Computed values

* face-centered cubic Rh(110)/orthorhombic InPO4(112) interface: r2SCAN+rVV10 shortest distance across 2.08 Å, interface dipole -1.63 eV